Crystal; Symmetry; System; Method; Remark; Formation energy from the elements [eV atom⁻¹]
ZrNb3Si2C6; P3m1; -; PET-OMat-S (machine-learned potential); -; 0.03
NbAlN2; P-3m1, No. 164; -; MACE-MPA-0 (machine-learned potential); -; -1.01
LaYAl2O6; R32; -; r2SCAN; -; -3.66
Cs2PbO3; Cmcm, No. 63; -; LDA; doubtful: it includes the strain energy of another functional's geometry; -1.53
TiMoN2; P-6m2, No. 187; -; RPBE; -; -0.96
VSnSe4; C2/m, No. 12; 2D sheet, 1 layer; PBE+D3(BJ); -; -0.33
In2AlSb3; I-4m2; -; MACE-MPA-0 (machine-learned potential); -; -0.13
TlGaGe2Te2; R3m; -; LDA; -; -0.09